{"formula": "hexagonal lanthana", "case": "lithium at an interstitial site", "xc": "DFT-HSE06", "nearest-neighbour Li–O distance, charge state 0 [Å]": 2.28}
{"formula": "an O vacancy near the interface of amorphous Al2O3 on amorphous InGaZn4O7", "case": "3.0 Å into the amorphous Al2O3 from interface 1, at a site bonded to 3 Al", "xc": "HISS", "remark": "one site in one model; a metastable level in HSE06; includes a wider rearrangement of the stack; not converged with the cell's size; the same calculation in HSE06 missed its lab check", "thermodynamic transition level ε(+1/0) relative to the valence band maximum of amorphous InGaZn4O7 [eV]": 3.16}
{"formula": "gas-phase ion-pair formation e⁻ + RhMeF → RhMe⁺ + F⁻ + e⁻", "xc": "CCSD(T)//ωB97X-D3(BJ)", "remark": "not checked against measurements; spin-contaminated", "thermodynamic threshold (T = 0 K) [eV]": 8.36}
{"formula": "amorphous indium gallium zinc oxide with an atomic ratio of In:Ga:Zn = 2:2:1", "case": "O atom (bonded to 2 In, 1 Ga and 1 Zn; to 1 In, 1 Ga and 1 Zn without the defect; 2.55 Å from the defect) at interstitial H (charge -1; as H on metal; nearest metals In at 1.9 Å, In at 2.0 Å, Zn at 2.5 Å, Ga at 2.7 Å and Zn at 3.1 Å)", "xc": "DFT-r2SCAN", "remark": "such values missed their lab check; a learned potential made the glass; usually not the lowest form at this charge; includes a lasting rearrangement of the glass", "oxygen-17 quadrupolar coupling C_Q [MHz]": -2.32, "asymmetry parameter η of the electric field gradient tensor": 0.64}
{"formula": "NH2/NH-terminated amorphous Si3N4 (4.3 NH2/nm², 4.3 NH/nm²)", "case": "reaction N-H* + MoO2Br2 → N-MoOBr2(OH)*, supercell area 1.16 nm², p_gas = 10 Pa", "xc": "transition-state theory on optB88-vdW//r2SCAN+rVV10", "remark": "r2SCAN+rVV10 missed its lab check on sticking probabilities; a lower path may exist; its edge-sharing tetrahedra may be unusually reactive; one patch of a glass that a learned potential made; the slab has a lower form; with estimated vibrations", "log10 of the rate constant from the adsorbed state in s⁻¹ at 250 °C": 4.6}
{"formula": "anatase TiO2 with 1 Gd for Ti and 1 F for O in 8 formula units", "case": "lowest arrangement found, stress-free, space group Cm, the ideal anatase cell's axes a ≤ b", "xc": "PBEsol on r2SCAN+rVV10 geometries", "remark": "this method missed its lab check", "electronic contribution to the permittivity along a": 5.74, "relative permittivity at optical frequencies for E ∥ b": 6.26, "optical permittivity ε∞ along c": 5.67}
{"formula": "(2×1)-reconstructed Si(100) surface with each dimer atom capped by a single H", "case": "etch step (*O)(*Si)(*SiH)SiH + HCl(g) → (*O)(*SiH)SiHCl + *SiH (HCl breaking the Si-Si back bond; O inserted in one of its back bonds), 1.18 nm² surface cell", "xc": "HSE06-D3(BJ)//r2SCAN+rVV10", "remark": "its k-points omit Γ, so the gap may be too wide", "calculated gap between the highest occupied and lowest unoccupied levels of the thin slab before reaction, including surface states [eV]": 2.29, "slab HOMO energy vs. vacuum before the reaction step [eV]": -5.59, "lowest unoccupied orbital energy of the initial slab on the absolute vacuum scale [eV]": -3.31, "calculated band gap of the thin slab with adsorbed products, including surface states [eV]": 2.31}
{"formula": "surface reaction PF_ads → F_ads + P_ads on the Si termination of PtSi(011) (cell parameters b < a < c)", "xc": "optB88-vdW//rev-vdW-DF2", "remark": "not checked against measurements", "ΔrE for separately adsorbed species [eV]": -1.31}
{"formula": "reaction Ir(MeCp)(chd)(g) + 12 HCOOH(g) → Ir(s) + 24 CO(g) + 39/2 H2(g)", "case": "chd: 1,3-cyclohexadiene", "xc": "optB88-vdW//rev-vdW-DF2", "remark": "this method missed its lab check, putting depositions too far uphill", "reaction energy from total electronic energies [eV]": 26.71, "ΔG_rxn (200 °C, each gas at 1 bar) [eV]": 1.31, "ΔG_rxn (300 °C, each gas at 1 bar) [eV]": -2.92, "ΔG_rxn (400 °C, each gas at 1 bar) [eV]": -7.18}
{"formula": "Ga3≡N• dangling bond near the Al2O3/GaN(0001) interface", "case": "1.1 Å into the GaN from interface 2, the N face, (000-1), of GaN against Al2O3, total charge +1, reaction: among the atoms of N-H + H on an anion, a step that breaks N-H and O-H and forms N-H, Al-O and O-H", "xc": "HISS", "remark": "one path at one site in one model; the reactants have a lower arrangement; not checked against measurements", "EIS relative to isolated DB⁰ + H2(g) + h⁺ at the GaN VBM [eV]": -4.40}
{"formula": "gaseous La(NH2)2", "case": "name: diamidolanthanum", "xc": "B2GP-PLYP-D3(BJ)//ωB97X-D3(BJ)", "remark": "not checked against measurements", "vertical ionization energy [eV]": 4.99, "IE_ad [eV]": 4.89, "electron affinity at the fixed neutral geometry [eV]": 0.61, "electron affinity E(optimized neutral) − E(optimized anion) [eV]": 0.64, "anion vertical detachment energy [eV]": 0.65}
{"formula": "CH3 adsorbed on Mo(321)", "case": "surface cell area 1.11 nm²", "xc": "rev-vdW-DF2", "average chemisorption or physisorption energy per adsorbate at 10.8 per nm², negative if bound [eV]": -2.17}
{"formula": "copper", "sg": "Fm-3m", "case": "substitutional zinc atom", "xc": "RPBE + defect scattering theory", "residual resistivity increase per at.% of defects, dilute limit [μΩ cm per at.%]": 0.262}
{"formula": "hafnium nitride", "sg": "Fm-3m", "case": "random substitution of hafnium by tungsten, c = 2.9/100 per lattice site, or 6% relative to Hf sites only", "xc": "DFT-PBEsol", "density [g/cm³]": 14.3, "ΔV/V0 vs. the defect-free crystal with equal site count (uncertainty ≥ 0.5 percentage points) [%]": -0.8}
{"formula": "splitting of CH3C(O)NC* into co-products CH3CO* and CN* on the (0001) face of ruthenium", "xc": "RPBE//rev-vdW-DF2", "activation barrier relative to the adsorbed reactant [eV]": 1.29}
{"formula": "amorphous In-Ga-Zn oxide (In:Ga:Zn = 4:2:3)", "case": "O atom (bonded to 2 In and 2 Zn at 1.98 to 2.40 Å), defect-free, quenched sample 4", "xc": "HSE06 on r2SCAN geometries", "remark": "such values missed their lab check; a learned potential made the glass", "oxygen-17 quadrupolar coupling C_Q [MHz]": -2.37}